Task: estimate the LAK on r²SCAN geometries result for a Zn atom (bonded to 4 O; 3.35 Å from the defect) at interstitial H (charge -1; as H on metal; nearest metals In at 1.7 Å, In at 2.4 Å, In at 3.1 Å, Zn at 3.3 Å and Zn at 3.6 Å) in non-crystalline In–Ga–Zn oxide with [In]:[Ga]:[Zn] = 4:2:3 (remark: such values missed their lab check; a learned potential made the glass; usually not the lowest form at this charge).
Answer: zinc-67 quadrupolar coupling C_Q 22.7 MHz

Task: estimate the transition-state theory on rev-vdW-DF2//r²SCAN+rVV10 result for the reaction Ru(chd)(CO)3 → Ru(chd)(CO)2* + CO (Ru(chd)(CO)3 = tricarbonyl(1,3-cyclohexadiene)ruthenium) on AlN(0001) with every outermost Al atom capped, 75% by NH2 and 25% by NH3 (1.00 nm² cell, gas at 10 Pa) (remark: this method missed its lab check on sticking probabilities; the polar slab has an unscreened field).
Answer: Arrhenius activation energy of the reaction from the adsorbed state at 250 °C 2.11 eV, log10 of the forward rate constant from the adsorbed state (s⁻¹) at 250 °C -6.8, log10(k_−1/s⁻¹) for the reverse step at 250 °C 11.9 and log10 of the probability of reaction per gas-surface collision at 250 °C -20.7

Task: estimate the r²SCAN on r²SCAN+rVV10 geometries result for one HCl molecule in SiO2 in the amorphous state (at one cell's lowest site, centred 3.11 Å from the nearest atom of the undisturbed glass, closest contact H to O 1.85 Å) (remark: not checked against measurements; a learned potential made the glass).
Answer: ΔE_sol (free gas → dissolved state, negative if exothermic) -0.16 eV

Q: What does r²SCAN on HSE06 geometries give for a Fe dopant on a Ti site (FeTi) in rutile titanium dioxide (P4_2/mnm) (charge 0, spin 2, about D2h symmetry, nucleus: Ti with 6 O at 1.93 to 1.99 Å, 2.9 Å from the atom with the most spin, mean of 2 alike) (remark: not checked against measurements)?
A: The nuclear quadrupole coupling constant CQ of ⁴⁷Ti is -21.8 MHz.

Q: What does r²SCAN+rVV10 give for polar orthorhombic (Pca21) Hf0.5Zr0.5O2 with La on 3.12% of the cation sites, Sc on 3.12% of the cation sites and compensating vacancies on 1.56% of the O sites (stress-free, one quasi-random Hf15Zr15LaScO63 cell, lowest unconstrained path found for polarization reversal in 32 formula units)?
A: The volume per cation at the transition state is 33.80 Å^3 and the computed bandgap energy (at the transition state) is 4.42 eV.

Task: estimate the PBEsol on r²SCAN geometries result for interstitially incorporated Cu in amorphous MgAl2O4 (charge 0, mean over cells) (remark: not checked against measurements; a learned potential made the glass; charge or spin leaves the guest in some cells).
Answer: effective migration barrier over 10 Å, measured from the lowest site 1.65 eV

Q: What does ωB97M-V/C-PCM//B3LYP-D4 give for NH4⁺-assisted cleavage by F⁻ of the Si–O bond in a Si(OSiH3)2F-OSiH3 cluster representing SiO2 in water (3 further explicit waters, etchant at 1 mol/L, its parts already together, associative path) (remark: this method missed its lab check)?
A: The Gibbs free energy of the reactant complex relative to the separated reactants at 25 °C is 26.6 kJ mol⁻¹, the activation free energy from the separated reactants to the first transition state (Si–F bond formation) at 25 °C is 27.9 kJ mol⁻¹, the Gibbs free energy of the first intermediate (adduct) relative to the separated reactants at 25 °C is 5.2 kJ mol⁻¹, the Gibbs energy of the Si–O bond-forming transition state (TS2) at 25 °C measured from the reactants at infinite separation is 39.8 kJ mol⁻¹, the Gibbs energy ΔG of the 2nd intermediate (addition complex) relative to the infinitely separated reactants at 25 °C is 31.8 kJ mol⁻¹ and the G_rel of the 3rd TS (3 H transfers, T = 25 °C, separated reactants as reference) is 77.3 kJ mol⁻¹.

Q: What does r2SCAN give for an In atom (with a share of the trapped electrons; neighbours O at 2.08, 2.10 and 2.36 Å; nearest metal Zn at 2.93 Å; 3.27 Å from the defect) at an O vacancy holding one H (charge -1; as H on metal; the missing O was bonded to 2 In, 1 Ga and 1 Zn; nearest metals Zn at 1.6 Å, Ga at 2.2 Å, In at 2.4 Å, Ga at 3.1 Å and In at 3.3 Å) in InGaZnO4 in the amorphous state (remark: a learned potential made the glass; metals trap two of the electrons, and in HSE06 such forms are almost never as stable as charge +1)?
A: The s-electron gain inside the atomic sphere vs. the same atom with no defect is 0.19.

Q: What does optB88-vdW//r²SCAN+rVV10 give for tetrakis(dimethylamido)hafnium adsorbed on a full inhibitor layer of benzaldehyde (bound by benzaldehyde → C7H5O* + ½ H2; 2.0 per nm²) on clean (110) facet of W (1.48 nm² cell) (remark: not checked against measurements)?
A: The adsorption energy for molecular (undissociated) adsorption, negative if favorable is -0.95 eV.

Task: estimate the LC-ωPBE-D3(BJ)/SMD//B3LYP-D4 with no outer waters result for the aqueous equilibrium [Ga(H2O)6]³⁺ + C2H8N2 ⇌ [Ga(C2H8N2)(H2O)4]³⁺ + 2 H2O (ligand, in any protonation state: ethylenediamine) (remark: the same calculation in ωB97M-V/SMD missed its lab check; the method's mean absolute error on like measurements is 8.8 log units).
Answer: log₁₀ K_bind (25 °C) 20.5

Q: What does optB88-vdW//rev-vdW-DF2 give for the dissociation of adsorbed CH2CH into adsorbed CH2C and H on Ni(111) (remark: not checked against measurements)?
A: The reaction energy for separately adsorbed reactants and products is -0.33 eV.

Q: What does PBEsol ΔSCF on r²SCAN+rVV10 geometries give for a C atom (bonded to 3 H and C; one of 3 alike) of intact adsorbed NEt3 on amorphous HfO2 with 6.7 OH groups/nm² (coverage 0.84 per nm²) (remark: its lab check passed, but had no case like this; one small patch, and a learned potential made the glass)?
A: The EB(C 1s) (adsorbate-free surface E_vac = 0, calibrated to one experimental line) is 289.57 eV.

Task: estimate the rev-vdW-DF2 result for cyclo[CCHCHCHCHCH] adsorbed on Mo(111) (remark: this method missed its lab check).
Answer: formation energy referenced to gas-phase CH4 and H2 5.03 eV

Task: estimate the rev-vdW-DF2 result for the reaction cymene* → cyclo[C(C(CH3)2)CHCHC(CH3)CHCH]* + H* on Ru(0001) (cymene: p-cymene) (remark: this method missed its lab check).
Answer: activation energy from the adsorbed reactant 0.11 eV and saddle-point energy with respect to the gaseous reactant -2.64 eV

Task: estimate the r²SCAN+rVV10 result for the reaction H2S → SH* + H* (dissociative adsorption) on α-Al2O3(0001) with no adsorbates (1.37 nm² cell).
Answer: net Bader charge of the reacting O atom at the saddle point -1.63 e, net Bader charge of the reacting Al atom at the saddle point 2.55 e, net Bader charge of the reacting S atom at the saddle point -0.43 e and net Bader charge of the reacting H atom at the saddle point 0.37 e

Task: estimate the HSE06-D3//r²SCAN+rVV10 result for CH2 adsorbed on β-Si3N4(0001) with 6.0 NH2 and 6.0 NH per nm² (coverage 0.67 per nm², reacted: CH3 (with H from the surface, on N)) (remark: not checked against measurements; other products may be lower).
Answer: reactive chemisorption energy, gas-phase reference (negative = exothermic) -4.15 eV

Q: What does transition-state theory on optB88-vdW//r²SCAN+rVV10 give for tricarbonyl(2,3-dimethylbutadiene)ruthenium adsorbed on a full inhibitor layer of acetylacetone (enol) (bound by Hacac → C5H7O2* + ½ H2; 2.7 per nm²) on clean (111) facet of Cu (1.48 nm² cell) (remark: not checked against measurements; the inhibitors move aside, over an unknown barrier; with estimated vibrations)?
A: The lg(k_des/s⁻¹), molecular desorption, T = 150 °C is 11.7 and the lg(k_des/s⁻¹), molecular desorption, T = 250 °C is 13.0.

Q: What does transition-state theory on RPBE//r²SCAN+rVV10 give for the reaction GeCl4(g) → GeCl3* + Cl* (dissociative adsorption) at two bonded surface atoms (bare Ge and bare Ge) on otherwise H-passivated Ge(110) surface (1.36 nm² cell) (remark: r2SCAN+rVV10 missed its lab check on barriers)?
A: The log10 r (r in s⁻¹ per free site), from the gas phase at 1 Torr and 300 °C is -5.4, the log10 r (r in s⁻¹ per free site), from the gas phase at 1 Torr and 400 °C is -4.4 and the log10 r (r in s⁻¹ per free site), from the gas phase at 1 Torr and 500 °C is -3.6.

Task: estimate the PBEsol result for the head-to-tail 90° domain boundary parallel to (101) in orthorhombic ZrO2 (space group Pca21) (a twin that exchanges a and c, by the operation (c,b,a)) (remark: not checked against measurements).
Answer: wall energy 353.7 mJ/m², barrier for the whole wall to move one step, with oxygen staying in its cation tetrahedron 134.6 mJ/m² and change of P across the DW, with O remaining inside its cation tetrahedron 75.6 μC/cm²

Task: estimate the rev-vdW-DF2 result for the reaction Rh(cod)(Cp)* → Rh(cyclo[CCHCHCHCH])(cod)* + H* on Rh(111) precovered with 10.2 H per nm² (1.57 nm² cell, cod: 1,5-cyclooctadiene) (remark: this method missed its lab check on clean surfaces' barriers; the barrier may be too high, as the path starts above the reactants' lowest state).
Answer: activation energy from the adsorbed reactant 0.42 eV and ΔETS relative to the clean surface (gas-phase reference for both) 0.10 eV

Task: estimate the ωB97M-V//ωB97X-D3(BJ) result for gaseous SiH2(OEt)2 (name: diethoxysilane).
Answer: energy change on structural relaxation of the cation after vertical ionization -0.62 eV

Task: estimate the scalar-relativistic r²SCAN result for a pair of neutral Si and Ni atoms in vacuum (lowest electronic state found).
Answer: HOMO eigenvalue at an interatomic distance of 1.1 Å -4.55 eV, HOMO eigenvalue at an interatomic distance of 1.2 Å -4.27 eV, HOMO eigenvalue at an interatomic distance of 1.3 Å -4.09 eV, HOMO eigenvalue at an interatomic distance of 1.4 Å -4.52 eV, HOMO eigenvalue at an interatomic distance of 1.5 Å -4.63 eV and HOMO eigenvalue at an interatomic distance of 1.6 Å -4.71 eV

Task: estimate the ωB97M-V//ωB97X-D3(BJ) result for the gas-phase dissociative electron attachment e⁻ + Si(CH2tBu)F3 → SiF3 + CH2tBu⁻ (remark: not checked against measurements).
Answer: thermodynamic energy threshold E_thr at 0 K 4.20 eV

Task: estimate the rev-vdW-DF2 result for one Ir atom on a perfect, vacancy-free 1H-NbS2 ML sheet (freestanding) (where it lands, in a periodic sheet of 48 atoms).
Answer: vacuum level on the atom's side minus Fermi level 5.97 eV